Relaxed structures from a DFT study of Na on Zn's site at the Se core of the 30° Shockley partial in ZnSe (F-43m)

They can include metastable forms and reference structures, such as a clean host or a free molecule. Learned potentials proposed many of the starting structures, and made any amorphous part.

The defect in the dipole's cell (NaSe288Zn287, charge +3), relaxed in r2SCAN:
576
Lattice="21.4935 -19.6491 0.9503 20.2659 19.6491 -1.1305 0 0 16.0278" pbc="T T T"
Se 11.016 9.406 -0.525
Zn 27.245 10.248 -0.532
Se 27.239 12.687 -0.497
Se 15.709 6.131 -0.367
Zn 24.967 6.968 -0.414
Se 17.995 9.394 -0.374
Se 24.943 9.411 -0.434
Zn 13.34 10.203 -0.43
Zn 20.307 10.21 -0.376
Se 13.359 12.673 -0.431
Se 20.311 12.667 -0.353
Zn 15.687 13.472 -0.362
Zn 22.621 13.494 -0.39
Zn 22.739 3.683 -0.265
Se 22.673 6.13 -0.347
Zn 18.023 6.938 -0.339
Se 22.66 15.951 -0.311
Zn 18.067 16.766 -0.273
Se 20.448 2.853 -0.239
Se 25.246 -0.428 -0.073
Zn 20.616 0.406 -0.097
Zn 27.491 0.462 -0.095
Zn 25.43 -2.886 0.12
Se 30.205 -3.621 0.233
Zn 11.56 -2.839 0.22
Se 27.868 -6.942 0.257
Zn 30.188 -6.121 0.331
Zn 9.28 -6.121 0.522
Se 9.251 -3.677 0.611
Zn 32.555 -2.908 0.576
Se 37.231 -3.712 0.661
Zn 4.706 -2.859 0.75
Se 39.694 -0.421 0.796
Se 4.864 -0.403 0.926
Se 32.772 -0.413 0.856
Zn 37.412 0.424 0.853
Zn 2.564 0.429 0.981
Se 37.594 2.871 1.059
Zn 5.131 3.681 1.232
Zn 33.088 3.794 1.197
Se 33.072 6.211 1.255
Zn 30.741 0.669 1.401
Se 30.76 3.034 1.449
Zn 7.529 6.921 1.44
Se 9.877 2.893 1.462
Zn 28.417 7.012 1.452
Se 28.411 9.439 1.456
Zn 26.05 13.43 1.52
Zn 12.193 3.634 1.62
Se 12.202 6.114 1.554
Se 26.135 6.15 1.586
Zn 14.515 6.927 1.626
Se 14.506 9.391 1.581
Se 21.459 9.383 1.626
Zn 16.824 10.197 1.628
Zn 23.764 10.196 1.576
Se 23.744 12.64 1.606
Se 16.836 12.659 1.643
Na 9.719 0.151 1.665
Se 16.965 2.855 1.735
Se 23.903 2.85 1.747
Zn 26.168 3.714 1.662
Se 19.191 6.119 1.671
Zn 21.496 6.934 1.655
Zn 19.152 13.477 1.654
Se 19.192 15.936 1.726
Zn 21.505 16.777 1.7
Zn 19.269 3.67 1.753
Se 14.88 -0.417 1.909
Se 21.781 -0.425 1.923
Se 28.708 -0.409 1.934
Zn 17.165 0.411 1.896
Zn 24.067 0.406 1.913
Se 24.272 -16.771 2.13
Zn 19.651 -15.94 2.135
Se 19.621 -3.681 2.068
Se 26.639 -3.678 2.147
Zn 14.991 -2.861 2.092
Zn 21.931 -2.877 2.072
Se 19.713 -13.49 2.211
Zn 22.036 -12.672 2.198
Se 22.05 -10.217 2.214
Zn 17.419 -9.388 2.238
Zn 24.375 -9.417 2.243
Se 24.36 -6.953 2.194
Se 17.381 -6.941 2.201
Zn 26.679 -6.152 2.246
Zn 19.693 -6.133 2.165
Se 12.709 -3.718 2.213
Zn 28.962 -2.895 2.194
Se 26.679 -13.509 2.258
Zn 15.127 -12.639 2.285
Se 15.105 -10.203 2.309
Se 29.026 -10.249 2.34
Zn 12.76 -6.153 2.301
Zn 10.47 -9.44 2.442
Zn 31.344 -9.426 2.416
Se 31.355 -6.943 2.355
Se 10.465 -7.012 2.456
Zn 33.689 -6.171 2.518
Se 33.734 -3.692 2.582
Se 5.752 -3.781 2.744
Zn 8.069 -3.079 2.722
Zn 36.083 -2.896 2.667
Se 36.238 -0.428 2.844
Zn 40.826 0.429 2.815
Se 1.348 -0.412 2.945
Zn 33.991 0.467 2.88
Zn 5.754 0.43 3.061
Zn 36.48 3.723 3.073
Se 6.285 2.83 3.244
Se 34.157 2.893 3.182
Zn 31.919 7.004 3.281
Zn 8.707 3.582 3.438
Se 29.596 6.226 3.443
Se 7.869 -0.698 3.545
Zn 29.56 3.817 3.47
Se 8.675 6.073 3.467
Zn 11.002 6.904 3.536
Se 11.008 9.385 3.483
Zn 27.233 10.209 3.477
Se 27.225 12.642 3.507
Se 13.444 2.826 3.648
Se 15.697 6.113 3.637
Zn 24.96 6.951 3.595
Se 17.984 9.38 3.634
Se 24.931 9.391 3.573
Zn 13.331 10.192 3.576
Zn 20.296 10.195 3.633
Se 13.352 12.664 3.577
Zn 15.679 13.466 3.646
Zn 22.599 13.466 3.619
Se 27.338 2.883 3.671
Zn 15.749 3.654 3.715
Zn 22.733 3.675 3.743
Se 22.666 6.12 3.66
Zn 18.01 6.924 3.668
Se 20.291 12.649 3.654
Se 22.606 15.918 3.695
Zn 18.054 16.765 3.739
Se 20.444 2.847 3.768
Se 11.441 -0.528 3.921
Se 18.319 -0.417 3.918
Se 25.244 -0.43 3.935
Zn 13.661 0.371 3.89
Zn 20.613 0.402 3.913
Zn 27.491 0.458 3.913
Se 20.776 -16.772 4.137
Zn 23.108 -15.939 4.128
Se 16.151 -3.683 4.109
Se 23.116 -3.689 4.092
Zn 18.453 -2.866 4.065
Zn 25.428 -2.888 4.127
Se 23.184 -13.488 4.204
Zn 18.569 -12.661 4.219
Se 18.569 -10.211 4.239
Zn 20.888 -9.402 4.215
Se 20.861 -6.947 4.175
Zn 16.22 -6.13 4.209
Zn 23.179 -6.148 4.186
Se 30.204 -3.624 4.241
Se 16.25 -13.483 4.28
Zn 25.521 -12.696 4.258
Se 25.539 -10.231 4.255
Zn 13.946 -9.4 4.324
Zn 27.866 -9.426 4.33
Se 13.916 -6.96 4.303
Se 27.867 -6.947 4.265
Zn 30.187 -6.125 4.339
Zn 11.608 -2.891 4.265
Se 11.635 -10.219 4.44
Zn 9.305 -6.325 4.496
Se 9.369 -3.913 4.551
Zn 32.555 -2.91 4.584
Se 37.22 -3.717 4.671
Zn 4.639 -2.902 4.762
Se 39.678 -0.422 4.817
Se 32.775 -0.415 4.865
Zn 37.397 0.422 4.866
Se 4.579 -0.448 4.984
Zn 2.358 0.47 5.01
Se 37.585 2.87 5.067
Zn 5.132 3.658 5.245
Zn 33.087 3.793 5.209
Se 33.071 6.21 5.274
Zn 30.743 0.667 5.41
Zn 7.519 6.908 5.449
Se 9.937 2.771 5.518
Se 30.76 3.032 5.459
Zn 28.416 7.005 5.462
Se 28.411 9.43 5.468
Zn 26.064 13.455 5.524
Zn 12.252 3.639 5.624
Se 12.194 6.103 5.559
Se 26.134 6.146 5.595
Zn 14.515 6.918 5.628
Se 14.5 9.382 5.588
Se 21.462 9.385 5.633
Zn 16.82 10.191 5.635
Zn 23.768 10.203 5.584
Se 23.757 12.649 5.607
Se 16.959 2.854 5.736
Zn 26.166 3.711 5.671
Se 19.191 6.118 5.677
Zn 21.495 6.936 5.662
Se 16.829 12.652 5.651
Zn 19.145 13.47 5.663
Se 19.179 15.929 5.738
Zn 21.489 16.766 5.713
Se 23.902 2.848 5.755
Zn 19.263 3.669 5.757
Se 8.085 -0.652 5.942
Se 14.863 -0.421 5.919
Se 21.779 -0.425 5.933
Se 28.709 -0.411 5.941
Zn 10.4 0.364 5.881
Zn 17.146 0.41 5.906
Zn 24.065 0.405 5.921
Se 24.244 -16.758 6.141
Zn 19.639 -15.937 6.146
Se 19.622 -3.683 6.081
Zn 15.005 -2.859 6.117
Zn 21.931 -2.877 6.081
Se 19.707 -13.488 6.219
Zn 22.031 -12.671 6.208
Se 22.047 -10.217 6.221
Zn 17.417 -9.39 6.248
Zn 24.372 -9.417 6.249
Se 24.358 -6.954 6.2
Se 17.381 -6.942 6.215
Zn 19.693 -6.134 6.175
Se 26.639 -3.68 6.153
Zn 28.961 -2.897 6.2
Se 26.671 -13.531 6.27
Zn 15.125 -12.638 6.296
Se 29.023 -10.263 6.347
Se 15.102 -10.201 6.324
Zn 12.76 -6.173 6.322
Zn 26.678 -6.154 6.252
Se 12.733 -3.736 6.259
Zn 31.341 -9.436 6.422
Se 31.353 -6.951 6.362
Zn 10.474 -9.459 6.473
Se 10.471 -7.036 6.499
Zn 33.687 -6.175 6.527
Zn 8.135 -3.099 6.486
Se 33.732 -3.696 6.591
Se 5.797 -3.75 6.723
Zn 36.081 -2.898 6.68
Se 36.236 -0.43 6.862
Zn 5.901 0.39 6.885
Zn 40.783 0.434 6.856
Zn 33.99 0.465 6.893
Se 1.291 -0.424 7.003
Zn 36.478 3.722 7.084
Se 6.339 2.79 7.237
Se 34.156 2.892 7.194
Zn 31.918 7.012 7.3
Zn 8.73 3.563 7.479
Zn 29.561 3.82 7.48
Se 8.689 6.05 7.46
Se 29.597 6.229 7.455
Zn 11.009 6.904 7.547
Se 11.009 9.382 7.49
Zn 27.239 10.234 7.48
Se 27.235 12.67 7.51
Se 15.704 6.122 7.645
Zn 24.962 6.962 7.601
Se 17.991 9.387 7.64
Se 24.939 9.403 7.58
Zn 13.333 10.19 7.583
Zn 20.303 10.203 7.638
Se 13.353 12.663 7.585
Zn 22.616 13.481 7.62
Se 13.463 2.85 7.669
Se 27.34 2.885 7.679
Zn 15.776 3.667 7.724
Zn 22.733 3.68 7.75
Se 22.669 6.125 7.667
Zn 18.018 6.932 7.674
Se 20.306 12.659 7.658
Zn 15.68 13.465 7.656
Se 22.646 15.935 7.689
Se 20.443 2.85 7.773
Zn 18.058 16.761 7.755
Se 18.311 -0.416 7.925
Se 25.248 -0.429 7.94
Zn 13.686 0.407 7.895
Zn 20.605 0.405 7.921
Zn 27.494 0.461 7.919
Se 11.404 -0.441 7.973
Se 20.767 -16.77 8.147
Zn 23.1 -15.935 8.146
Se 16.155 -3.682 8.13
Se 23.119 -3.688 8.098
Zn 18.455 -2.863 8.078
Zn 25.429 -2.886 8.133
Se 23.178 -13.486 8.215
Zn 18.569 -12.663 8.23
Se 18.57 -10.213 8.247
Zn 20.888 -9.403 8.224
Se 20.863 -6.949 8.182
Zn 16.22 -6.13 8.221
Zn 23.18 -6.147 8.192
Se 30.203 -3.626 8.248
Zn 11.535 -2.882 8.218
Se 16.25 -13.485 8.289
Zn 25.516 -12.698 8.265
Se 25.538 -10.234 8.259
Zn 13.946 -9.395 8.341
Zn 27.864 -9.428 8.334
Se 13.915 -6.954 8.33
Se 27.866 -6.95 8.27
Zn 30.186 -6.127 8.345
Se 11.635 -10.21 8.476
Zn 9.292 -6.203 8.487
Se 9.277 -3.775 8.495
Zn 32.553 -2.911 8.592
Se 37.223 -3.718 8.682
Zn 4.686 -2.868 8.751
Se 4.762 -0.421 8.889
Se 32.772 -0.416 8.875
Se 39.673 -0.426 8.858
Zn 37.395 0.422 8.889
Zn 2.494 0.437 8.973
Se 37.587 2.869 9.077
Zn 5.157 3.639 9.233
Zn 33.088 3.796 9.22
Se 33.074 6.213 9.287
Zn 30.743 0.67 9.421
Zn 7.527 6.903 9.442
Se 9.951 2.83 9.548
Se 30.761 3.035 9.468
Zn 28.419 7.027 9.469
Se 28.413 9.456 9.475
Zn 26.073 13.482 9.525
Zn 12.272 3.663 9.65
Se 12.206 6.122 9.572
Se 26.14 6.158 9.601
Zn 14.528 6.931 9.638
Se 14.509 9.393 9.595
Se 21.469 9.393 9.639
Zn 16.83 10.2 9.641
Zn 23.774 10.216 9.589
Se 23.767 12.663 9.613
Se 16.964 2.858 9.749
Zn 26.169 3.722 9.677
Se 19.195 6.123 9.684
Zn 21.5 6.943 9.669
Se 16.844 12.662 9.657
Zn 19.163 13.48 9.669
Se 19.215 15.939 9.743
Zn 21.534 16.777 9.714
Se 8.016 -0.559 9.824
Se 23.906 2.855 9.76
Zn 19.27 3.672 9.766
Se 14.836 -0.412 9.927
Se 21.789 -0.424 9.933
Se 28.709 -0.408 9.948
Zn 10.197 0.412 9.938
Zn 17.133 0.412 9.909
Zn 24.071 0.411 9.925
Se 24.275 -16.772 10.132
Se 19.629 -3.684 10.088
Zn 14.975 -2.857 10.118
Zn 21.936 -2.875 10.088
Zn 19.642 -15.939 10.161
Se 19.708 -13.49 10.229
Zn 22.029 -12.67 10.221
Se 22.048 -10.216 10.229
Se 24.359 -6.951 10.205
Se 17.387 -6.945 10.221
Zn 19.698 -6.135 10.182
Se 12.678 -3.679 10.244
Se 26.639 -3.677 10.159
Zn 28.961 -2.894 10.206
Se 26.681 -13.541 10.261
Zn 15.129 -12.64 10.305
Se 29.025 -10.266 10.347
Se 15.109 -10.204 10.333
Zn 17.423 -9.392 10.257
Zn 24.371 -9.414 10.252
Zn 12.738 -6.125 10.325
Zn 26.677 -6.149 10.256
Zn 31.342 -9.434 10.428
Se 31.354 -6.95 10.368
Zn 10.46 -9.383 10.482
Se 10.434 -6.945 10.508
Zn 33.688 -6.175 10.533
Zn 8.095 -2.854 10.49
Se 33.733 -3.695 10.598
Se 5.81 -3.727 10.726
Zn 36.083 -2.899 10.689
Se 36.233 -0.432 10.877
Zn 6.107 0.414 10.907
Zn 40.864 0.426 10.856
Zn 33.988 0.465 10.902
Se 1.398 -0.413 10.989
Zn 36.483 3.721 11.094
Se 34.161 2.891 11.2
Se 6.342 2.846 11.255
Zn 31.914 7.036 11.302
Zn 8.717 3.609 11.502
Zn 29.562 3.829 11.485
Se 8.693 6.089 11.468
Se 29.598 6.24 11.459
Se 11.015 9.396 11.497
Zn 27.243 10.259 11.488
Se 27.231 12.698 11.522
Zn 11.016 6.921 11.561
Zn 24.968 6.974 11.607
Se 17.998 9.394 11.647
Se 24.944 9.417 11.587
Zn 13.34 10.2 11.591
Zn 20.311 10.213 11.645
Se 13.36 12.671 11.591
Zn 22.632 13.497 11.628
Se 13.464 2.858 11.686
Se 27.342 2.891 11.685
Zn 15.782 3.67 11.738
Se 15.708 6.126 11.654
Se 22.675 6.133 11.674
Zn 18.023 6.937 11.681
Se 20.32 12.669 11.667
Zn 15.689 13.472 11.661
Se 22.681 15.954 11.704
Se 20.45 2.855 11.78
Zn 22.74 3.687 11.756
Zn 18.076 16.765 11.755
Se 18.332 -0.417 11.908
Se 25.248 -0.426 11.948
Zn 13.649 0.413 11.909
Zn 20.622 0.409 11.919
Zn 27.493 0.465 11.926
Se 11.347 -0.414 11.961
Se 20.792 -16.774 12.149
Zn 23.127 -15.948 12.141
Se 16.148 -3.683 12.119
Se 23.121 -3.687 12.106
Zn 18.451 -2.866 12.078
Zn 25.432 -2.884 12.141
Se 23.188 -13.494 12.216
Zn 18.573 -12.663 12.24
Zn 20.892 -9.402 12.233
Se 20.867 -6.948 12.191
Zn 16.218 -6.13 12.221
Zn 23.183 -6.146 12.2
Zn 11.502 -2.85 12.242
Se 16.255 -13.486 12.297
Zn 25.521 -12.694 12.253
Se 18.575 -10.214 12.256
Se 25.539 -10.229 12.259
Zn 13.945 -9.388 12.338
Zn 27.864 -9.418 12.329
Se 13.91 -6.947 12.313
Se 27.866 -6.942 12.273
Se 30.203 -3.623 12.254
Zn 30.187 -6.122 12.35
Se 11.626 -10.181 12.47
Zn 9.26 -6.093 12.51
Se 9.203 -3.645 12.528
Zn 32.553 -2.909 12.598
Se 37.237 -3.712 12.685
Zn 4.731 -2.858 12.76
Se 39.706 -0.423 12.845
Se 4.914 -0.403 12.896
Se 32.768 -0.414 12.88
Zn 37.421 0.422 12.887
Zn 2.608 0.43 12.978
Se 37.6 2.869 13.082
Zn 5.147 3.69 13.237
Zn 33.088 3.797 13.22
Se 33.075 6.214 13.279
Zn 30.74 0.673 13.425
Zn 7.519 6.951 13.437
Se 30.76 3.038 13.472
Zn 28.421 7.031 13.474
Se 28.412 9.461 13.478
Zn 26.078 13.499 13.544
Se 9.922 2.83 13.552
Se 12.202 6.119 13.582
Se 26.141 6.161 13.606
Zn 14.523 6.93 13.646
Se 14.51 9.394 13.602
Se 21.474 9.399 13.647
Zn 16.83 10.202 13.647
Zn 23.779 10.225 13.598
Se 23.774 12.675 13.626
Zn 12.25 3.653 13.666
Zn 26.17 3.724 13.683
Se 19.2 6.129 13.691
Zn 21.505 6.949 13.675
Se 16.846 12.664 13.663
Zn 19.165 13.484 13.674
Se 19.221 15.943 13.748
Zn 21.54 16.783 13.719
Se 16.974 2.863 13.757
Se 23.907 2.856 13.767
Zn 19.279 3.679 13.773
Se 14.902 -0.416 13.877
Se 21.785 -0.421 13.942
Zn 17.183 0.419 13.892
Zn 24.069 0.412 13.933
Se 28.707 -0.407 13.955
Zn 10.205 0.4 13.966
Se 24.29 -16.77 14.139
Se 19.626 -3.681 14.091
Zn 14.969 -2.861 14.111
Zn 21.934 -2.873 14.093
Zn 19.658 -15.943 14.162
Se 19.716 -13.493 14.234
Zn 22.04 -12.675 14.225
Se 22.053 -10.219 14.236
Se 24.361 -6.953 14.213
Se 17.385 -6.942 14.223
Zn 19.697 -6.132 14.187
Se 12.679 -3.709 14.221
Se 26.64 -3.678 14.167
Zn 28.962 -2.894 14.214
Se 26.679 -13.5 14.264
Zn 15.129 -12.637 14.308
Se 15.108 -10.2 14.33
Se 29.024 -10.229 14.348
Zn 17.422 -9.389 14.26
Zn 24.377 -9.417 14.259
Zn 26.68 -6.152 14.265
Zn 12.743 -6.144 14.319
Zn 31.347 -9.42 14.435
Se 31.357 -6.938 14.374
Zn 10.452 -9.358 14.479
Se 10.42 -6.915 14.503
Zn 33.692 -6.168 14.539
Se 33.736 -3.69 14.602
Zn 8.12 -2.835 14.612
Zn 36.087 -2.895 14.689
Se 5.83 -3.706 14.759
Zn 40.891 0.423 14.847
Se 36.237 -0.429 14.869
Zn 6.034 0.478 14.94
Zn 33.991 0.467 14.901
Se 8.222 -0.483 15.025
Se 1.432 -0.407 14.973
Zn 36.485 3.722 15.094
Se 34.161 2.893 15.202
Se 6.313 2.899 15.254
Zn 31.916 7.02 15.295
Zn 8.706 3.678 15.506
Zn 29.56 3.824 15.49
Se 8.679 6.146 15.454
Se 29.597 6.234 15.462
Zn 11.015 6.93 15.569
Se 13.473 2.857 15.69
Se 27.34 2.887 15.691
Zn 15.779 3.678 15.744
Se 11.587 -0.465 15.843
Se 18.32 -0.412 15.927
Zn 13.791 0.417 15.879
Zn 23.131 -15.951 16.148
Se 16.147 -3.68 16.117
Se 23.119 -3.688 16.112
Zn 18.45 -2.862 16.08
Se 20.797 -16.775 16.157
Se 23.193 -13.496 16.225
Zn 18.573 -12.662 16.241
Zn 20.892 -9.402 16.236
Se 20.864 -6.947 16.196
Zn 16.217 -6.127 16.223
Zn 23.182 -6.148 16.207
Se 16.255 -13.484 16.299
Zn 25.526 -12.69 16.272
Se 18.574 -10.212 16.26
Se 25.542 -10.226 16.273
Zn 13.948 -9.394 16.341
Zn 27.868 -9.42 16.349
Se 13.913 -6.954 16.312
Se 11.632 -10.201 16.446
